With r²SCAN, we obtain for monoclinic Zn8SnGe3O16 in Cm, monoclinic an effective mass of electrons of 0.26 m₀.
Calculations on monoclinic Mg2Zn3CdSe2Te4 in C2, monoclinic with GGA-PBEsol yield a lowest ω_opt(Γ) (< 0 if imaginary) of 40.02 cm^-1.
With HSE12, we obtain for tetragonal AuSn2 in I4/mcm, tetragonal a lowest ω_opt(Γ) (< 0 if imaginary) of 21.48 cm^-1.
Calculations on tetragonal TaW3 in P4/nmm, tetragonal with vdW-DF3-opt1 yield a D(E) averaged from about 0.2 eV below to about 0.2 eV above E_F of 0.319 states/eV per atom.
With GGA-PBEsol, we obtain for monoclinic CsAgSn2O3 in C2, monoclinic a static dielectric constant of 10.8.
With OFR2, we obtain for tetragonal Na2BaPtO4 in I-4m2, tetragonal an atomic volume of 15.0 A^3/atom.
With r²SCAN, we obtain for alpha-PbO2-type tin(IV) oxide in Pbcn, orthorhombic (+0.8% biaxial strain in the (001) plane) a maximum distance from O to its first-shell neighbors of 2.120 Å and an ε_⊥ (normal to the (001) plane) of -0.658 %.
With PET-OMat-S (machine-learned potential), we obtain for trigonal LuZr2N3 in P-3m1, trigonal (remark: without LO-TO splitting) a highest Γ-point phonon frequency of 529 cm^-1.
With GGA-PBEsol, we obtain for Na3In3SeS5 in P31m an atomic volume of 21.4 A^3/atom.
Calculations on cubic KNa2P in Fm-3m, cubic with PET-OMat-S (machine-learned potential) yield an atomic volume of 24.0 A^3/atom.
Calculations on tetragonal Zr2PdZn3In2 in P-4m2, tetragonal (on the lattice of Zr2PdCu3In2) with SCAN+rVV10 yield a D(E) averaged from about 0.2 eV below to about 0.2 eV above E_F of 0.379 states/eV per atom.
Calculations on orthorhombic Mo6B3C in Amm2, orthorhombic with GGA-PBEsol yield an atomic volume of 11.1 A^3/atom.
With PET-OMAD-S (machine-learned potential), we obtain for orthorhombic MgBe3Se3Te in Pmm2, orthorhombic an atomic volume of 20.3 A^3/atom.
Calculations on cubic Rb2PdH6 in Fm-3m, cubic with HSE yield a theoretical lowest direct bandgap of 4.512 eV.
With HSE, we obtain for hexagonal TaRu3 in P63/mmc, hexagonal an atomic volume of 14.3 A^3/atom.
Calculations on Ti2Mg in I4/mmm with GGA-PBEsol yield an atomic volume of 18.3 A^3/atom.